DFT-PBE run on Nb₂TaSi₆ (C222) finished: mean bond length at the Nb site for 10-fold coordination = 2.713 angstrom
DFT-PBE run on Nb₂TaGe₆ (C222) finished: mean bond length at the Nb site for 10-fold coordination = 2.812 angstrom
DFT-PBE run on VNbTi₂Si₈ (C222) finished: mean bond length at the Nb site for 10-fold coordination = 2.702 angstrom
DFT-PBEsol run on ordered TiTa₀.₅Nb₀.₅MoSi₆ (C2) finished: mean bond length at the Nb site for 10-fold coordination = 2.662 angstrom, mean bond length at the Ta site for 10-fold coordination = 2.665 angstrom
DFT-r2SCAN run on NbTa₂Ge₆ (C222) finished: mean bond length at the Nb site for 10-fold coordination = 2.792 angstrom